We ran r2SCAN on SiC (space group P6₃mc, No. 186) (hexagonal wurtzite, tensile loading parallel to [21̄1̄0], cell otherwise free to deform) and found that its shortest Si-C distance (among the unstrained crystal's neighbours, at the highest stress) is 1.87 Å and its longest Si-C distance (among the unstrained crystal's neighbours, at the highest stress) is 2.18 Å.